{"formula": "In5GaAs2Sb4", "sg": "C2", "case": "(100) surface, 6.7 Å film", "xc": "HISS", "remark": "doubtful: it includes the strain energy of another functional's geometry", "surface energy γ [J m⁻²]": 0.56}
{"formula": "L10 RhV(110)", "case": "film 9.5 angstroms in thickness", "xc": "DFT (PBEsol)", "calculated Eg [eV]": 0.00}
{"formula": "Fe3MnTe4", "sg": "No. 215", "xc": "MACE-MPA-0 (machine-learned potential)", "remark": "not the ground state", "GH [GPa]": 14.43, "Hill Young's modulus EH [GPa]": 30.22, "single-crystal elastic constant C11 [GPa]": 25.14, "single-crystal elastic constant C12 [GPa]": 4.11, "single-crystal elastic constant C44 [GPa]": 17.83, "highest zone-center phonon frequency of the computed cell [cm-1]": 208.3}
{"formula": "CrGa4", "sg": "No. 166", "case": "W atom occupying a Cr lattice site (W_Cr), on 1 of 5 sublattice sites", "xc": "HSE06 hybrid DFT", "density of states N(E) averaged over approximately EF ± 0.4 eV [states/eV per atom]": 0.115}
{"formula": "A15 IrV3", "case": "As atom occupying an Ir lattice site (As_Ir), on 1 of 8 sublattice sites", "xc": "DFT (PBEsol)", "energy of substitution [eV]": 0.30}
{"formula": "HfS3Se3Ti2", "sg": "No. 8", "xc": "BEEF-vdW", "remark": "doubtful: the gap is so narrow that the bands may be crossed or inverted", "calculated Eg [eV]": 0.02}
{"formula": "As4GaIn5P2", "sg": "No. 156", "case": "Cd atom occupying a Ga lattice site (Cd_Ga), on 1 of 4 sublattice sites", "xc": "r2SCAN meta-GGA", "unit-cell edge length a [Å]": 4.226, "lattice constant c [Å]": 20.78, "mean dopant–neighbour distance over the 4 closest atoms [Å]": 2.620, "per-atom volume change ΔV/V0 [%]": 0.611}
{"formula": "Se6TiV2", "sg": "No. 12", "xc": "HSE06+D3(BJ)", "calculated Eg [eV]": 0.00}